Calculated properties

r²SCAN run on LuY2C6 [I4/mmm] finished: lightness L* = 97, least plasma energy over polarisations = 6.46 eV